{"formula": "In2Se5", "sg": "I4/m", "case": "(100)-oriented surface, film thickness 7.3 Å", "xc": "MS0", "valence band maximum below the vacuum level [eV]": 6.19}
{"formula": "Bi3Pd3Sb", "sg": "R-3", "case": "gold dopant on a bismuth site, 1 of 12 replaced", "xc": "vdW-DF-C09", "remark": "doubtful: it includes the strain energy of another functional's geometry", "ΔE_sub [eV]": 0.45}
{"formula": "CrW2", "sg": "I4/mmm", "case": "(100)-oriented surface, film thickness 7.6 Å", "xc": "DFT (r2SCAN)", "mean nearest-neighbor separation [angstrom]": 2.603, "film thickness (nucleus to nucleus) [angstrom]": 6.269, "min. internuclear distance [angstrom]": 2.517}
{"formula": "S2SnZn", "case": "sheet", "xc": "HSE12", "computed width of the largest electronic gap close to E_F [eV]": 2.820, "computed HOMO-LUMO energy gap ΔE_HL [eV]": 2.820}
{"formula": "AlAs6In6Sb", "sg": "R3m", "case": "phosphorus dopant on an arsenic site (site 6 of 6), 5.56% P-doped", "xc": "DFT (r2SCAN)", "lattice parameter a [angstrom]": 4.311, "length of lattice vector c [angstrom]": 74.34, "⟨d_NN⟩ (dopant site, 4-fold coordination) [angstrom]": 2.579, "change in average atomic volume [%]": -0.447}
{"formula": "HfPt4S2Se8", "sg": "P-3m1", "case": "phosphorus dopant on a selenium site (site 1 of 4), 12.5% P-doped", "xc": "optB88-vdW", "computed HOMO-LUMO energy gap ΔE_HL [eV]": 0.000}
{"formula": "C2V3", "sg": "Cmcm", "case": "(010)-oriented surface, film thickness 4.6 Å", "xc": "r²SCAN+rVV10", "DOS within ~0.2 eV of E_F [states/eV per atom]": 0.748}
{"formula": "O6Sn5", "sg": "P21/c", "case": "nitrogen dopant on an oxygen site (site 3 of 3), 4.17% N-doped", "xc": "r²SCAN+rVV10", "remark": "doubtful: the moment doesn't fit the electron count, so bands are partly filled on this k-mesh", "total spin moment per cell [μ_B]": 0.884, "highest spin moment of any atom [μ_B]": 0.187}